First-principles data

GGA-PBEsol run on TaNb2VO10 [Pm], +2% uniaxial strain along [010] finished: calculated band gap = 1.35 eV
r²SCAN run on WZ AlAs, in the GaAs lattice finished: C13 = 36.68 GPa, C33 = 164.1 GPa, C44 = 35.95 GPa, Poisson's ratio (Hill) = 0.263, speed of sound (longitudinal, polycrystalline) = 6.079 km s⁻¹, polycrystalline transverse sound velocity = 3.445 km s⁻¹; vs expt.: unstrained AlAs (F-43m): Poisson's ratio 0.27, longitudinal speed of sound 5.7 km/s (approximate, derived from GaAs/AlAs superlattice line frequencies with elastic model, along growth axis, Raman folded acoustic phonons)
MACE-MPA-0 (machine-learned potential) run on PtPd2Ni3Si3 [Amm2] finished: average volume per atom = 12.8 Å³ per atom
GGA-PBEsol run on TlInNP [R3m] (remark: without LO-TO splitting) finished: highest optical phonon frequency at Γ = 431 cm⁻¹
SevenNet-0 (machine-learned potential) run on Li2SeO [P-6m2, #187] (remark: doubtful: it relaxed to a cell whose proportions differ from the given one's by over 8%) finished: incompressibility = 48 GPa
GFN1-xTB (tight binding) run on Ni2CoSi6 [Immm, #71] finished: average volume per atom = 14.4 Å³ per atom
LAK run on Zn2Th [P6/mmm, #191], +3.6% shear deformation between [1-100] and [11-20] finished: D(E) averaged from about 0.2 eV below to about 0.2 eV above EF = 1.014 states/eV per atom, Fermi-surface average of vF = 3.514 10⁵ m/s
GLLB-SC run on ordered Ga0.5Al0.5Sb [R3m, #160], [11-20] axis strained uniaxially by -4.5% (remark: doubtful) finished: reciprocal of the direction-averaged inverse hole effective mass = 0.097 m_0
PBE+D3(BJ) run on MoTaS4 [P-6m2, #187], +1.5% shear deformation between [1-100] and [11-20] finished: average distance from each atom to its closest neighbor = 2.427 Å, shortest Mo–neighbor distance in the first coordination shell = 2.409 Å, longest Mo–neighbour distance in the first coordination sphere = 2.421 Å
LDA run on Cu2AgIr [P2/m, #10] finished: D(E) averaged from about 0.2 eV below to about 0.2 eV above EF = 0.751 states/eV per atom, Fermi-surface average of vF = 3.815 10⁵ m/s
SevenNet-0 (machine-learned potential) run on Al2Ga4P3Sb3 [P-4m2, #115], [110] axis strained uniaxially by -2.4% finished: average volume per atom = 24.6 Å³ per atom
GGA-PBEsol run on Zn4AgNi3 [Cmmm, #65] finished: E_form = -0.20 eV atom⁻¹